First-principles data

[r²SCAN] Zn2Yb (Imma): density = 8.58 g/cm³, energy above competing phases = -43 meV/atom, cohesive energy = 2.04 eV/atom, states at Fermi level = 0.85 per eV per atom
[r²SCAN] CuYCaAs2(11-21) surface (P6_3mc): surface energy = 1.1 J/m²
[r2SCANh] PdCuAsSe2 (Cmc2_1): net moment = 0.0 μB per atom
[r2SCAN+rVV10] Ca2Mg(CO3)3 (P-3c1): volume = 11 Å³ per atom
[r²SCAN] BaGdO2 (R-3m): bulk modulus = 104 GPa
[the study of a defect (r2SCAN, along one configuration coordinate)] moissanite-6H (carborundum), Cr incorporated on the Si sublattice: width of the defect's emission band at half its height, at 300 K = 0.45 eV, defect's Huang-Rhys factor = 3.9
[RPBE] zinc-blende CdS (F-43m), (110) surface (remark: relaxed again to a volume 8% larger than its try's): adsorption energy of H by RPBE = 1.15 eV
[r2SCAN+rVV10] Sc5C(0001) surface (R-3m): surface energy = 1.2 J/m²
[r²SCAN] SnFe8Hf3 (R3m): density = 10.55 g/cm³, energy above competing phases = -4 meV/atom, cohesive energy = 5.17 eV/atom, states at Fermi level = 0.38 per eV per atom
[r²SCAN] EuOBr (P4/nmm): density = 6.35 g/cm³, energy above competing phases = -96 meV/atom, cohesive energy = 4.81 eV/atom, states at Fermi level = 0.27 per eV per atom [measured: density 6.67 g/cm³]
[r²SCAN] ZnHf24Ge15 (Imm2): energy of formation = -0.7 eV per atom
[r2SCAN+U+rVV10] Cr8BeMg3F48 (P-1): volume = 12 Å³ per atom
[r2SCAN+rVV10] CuC6N5H4 (P-1): energy of formation = 0.1 eV per atom
[r2SCAN+rVV10] CuBiTe2 (Pnma): volume = 30 Å³ per atom
[r²SCAN] orthorhombic lanthanum indium oxide, neutral vacancy on the La sublattice: change of the net moment by a vacancy = 1 μB
[HSE] scheelite-type LuVO4 (I41/a): theoretical least direct gap = 4.18 eV [measured: LuVO4 (I41/amd): band gap 3.8 eV (single crystal)]